Calculated properties

We ran PET-MAD (a learned potential, unrelaxed) on the phosphorus impurity occupying silicon site 1 in plane 4, surrounded by 4 Si, at an amorphous Zr<sub>0.50</sub>Si<sub>0.50</sub> contact on silicon (sample 2) and found that its bulk-to-site segregation energy is -0.0893 eV. When the oxygen left on a one-atom-thick rhodium overlayer on the (111) face of platinum by an exposure of 1000 L to O<sub>2</sub> at 250 K is calculated with the mean of r2SCAN and BEEF-vdW, the differential E<sub>ads</sub>(O) at final coverage is -1.60 eV and the adsorption energy averaged over all adsorbed O atoms is -2.06 eV. We ran a tunnelling model on HSE06 + spin-orbit coupling on Ga for Ge in the film (site 10, with 8 Ti and 1 Si as neighbours) at a contact of amorphous Ti0.62(Si,Ge)0.38 on Si0.5Ge0.5, sample 1 and found that its common logarithm of the specific contact resistance ρ<sub>c</sub> in Ω·cm² is -8.85. When an atom of carbon moving along the Si(III)-O-Si(IV) bridge (no. 13, bridging angle 142°) at the model A interface of silicon (110) and SiO<sub>2</sub> under an applied strain of -0.1% is calculated with r2SCAN (VASP, relaxed, test path: True), the form. energy w.r.t. the atom in c-Si is 4.30 eV and the activation barrier E<sub>a</sub> for the diffusion jump is 0.639 eV. When Se for Si in plane 4 (site 1, with 4 Si as neighbours) at a contact of amorphous Ti0.50Si0.50 on Si, sample 3 is calculated with PET-MAD (a learned potential, unrelaxed), the bulk-to-site segregation energy is 0.206 eV. We ran the mean of r2SCAN and BEEF-vdW on O/Pt(111) at +2% strain after exposure to 300 L of O<sub>2</sub> at 600 K and found that its differential E<sub>ads</sub>(O) at final coverage is -1.24 eV and its adsorption energy averaged over all adsorbed O atoms is -1.21 eV. We ran r2SCAN meta-GGA on phosphorus replacing silicon at site 1 (surrounded by 2 Ge and 2 Si) in atomic layer 5 of sample 2 of an amorphous Ti<sub>0.33</sub>(Si,Ge)0.67 contact on Si<sub>0.5</sub>Ge<sub>0.5</sub> and found that its ΔV on dopant incorporation is -0.0759 Å³, its residual energy after dopant removal is -7e-05 eV and its magnitude of the volume change remaining once the dopant is removed is 0.0060 Å³. When the Sn-doped a-Ti<sub>0.50</sub>(Si,Ge)0.50/Si<sub>0.5</sub>Ge<sub>0.5</sub> interface (sample 9, dopant on Si site 2 in layer 1, coordination 1 Ti + 2 Ge + 2 Si) is calculated with r2SCAN (our DFT code, on VASP's structure, spin orbit: False), the bulk-to-site segregation energy is -0.355 eV and the change in n-type Schottky barrier height is 0.0635 eV.